Calculated properties

| Compound | Space group | Case | Functional | Remark | Result |
|---|---|---|---|---|---|
| AlB6P7 | Fmm2 | - | vdW-DF | - | density of states within about 0.4 eV of the Fermi level 0.067 states/eV per atom |
| Os2RbO6 | Fd-3m | [001] axis strained uniaxially by -1.5% | PBEsol | - | density of states within about 0.4 eV of the Fermi level 0.612 states/eV per atom; energy relative to the unstrained cell 1.928 meV/atom; uniaxial stress, positive in tension -2.639 GPa |
| Ir3RuO8 | R-3 | -0.8% (0001) biaxial strain | SCAN | doubtful | density of states within about 0.4 eV of the Fermi level 0.584 states/eV per atom |
| Sn3VS7Se | P3m1 | -1% (0001) biaxial strain | r²SCAN | - | density of states within about 0.4 eV of the Fermi level 0.267 states/eV per atom; spin polarisation near the Fermi level 76.01 %; largest spin moment on one atom 1.372 μB |
| ordered TiS1.25Se0.25Te0.5 | P3m1 | at 2 gigapascals | PBE+D3(BJ) | doubtful | density of states within about 0.4 eV of the Fermi level 0.630 states/eV per atom |
| MoO2-type TcO2 | - | - | optB86b-vdW | - | density of states within about 0.4 eV of the Fermi level 0.534 states/eV per atom |
| Co4Mn3WP4 | Pm | +1.5% (100) biaxial strain | PBEsol | - | density of states within about 0.4 eV of the Fermi level 0.598 states/eV per atom; spin polarisation near the Fermi level -12.05 %; largest spin moment on one atom 3.034 μB |
| Nb3Ag2S6Te | Amm2 | -1.5% (001) biaxial strain | r²SCAN | - | density of states within about 0.4 eV of the Fermi level 0.353 states/eV per atom; energy relative to the unstrained cell 6.058 meV/atom; mean in-plane stress, positive in tension -3.261 GPa |
| MnTi2O4 | Fd-3m | +3% uniaxial strain along [001] | PBEsol | - | density of states within about 0.4 eV of the Fermi level 0.519 states/eV per atom; spin polarisation near the Fermi level -35.21 %; largest spin moment on one atom 4.087 μB; energy relative to the unstrained cell 3.109 meV/atom; uniaxial stress, positive in tension 3.385 GPa |
| Hf6CN5 | C2/m | [100] axis strained uniaxially by +0.8% | PBE | - | density of states within about 0.4 eV of the Fermi level 0.266 states/eV per atom; energy relative to the unstrained cell 1.107 meV/atom; uniaxial stress, positive in tension 3.774 GPa |
| MoWO4 | Pc | on the lattice of HfWO4 | PBE | - | density of states within about 0.4 eV of the Fermi level 0.699 states/eV per atom |
| Sn2Cu2AgNi3 | Cmmm | - | revPBE | - | density of states within about 0.4 eV of the Fermi level 0.512 states/eV per atom |
| Ni | - | AFM stacking of FM (111) layers | optB88-vdW | doubtful | density of states within about 0.4 eV of the Fermi level 2.096 states/eV per atom |
| Ti2VHfO8 | Cmm2 | - | PBE | doubtful: the average over energy may be far from the value at the Fermi level itself, and can even change the other way | density of states within about 0.4 eV of the Fermi level 0.267 states/eV per atom |
| HfZrNb2O8 | Pm | - | RPBE | doubtful | density of states within about 0.4 eV of the Fermi level 0.451 states/eV per atom |
| Au5CuSn6 | P-3m1 | +0.8% biaxial strain in the (0001) plane | PBE+D3 | - | density of states within about 0.4 eV of the Fermi level 0.340 states/eV per atom |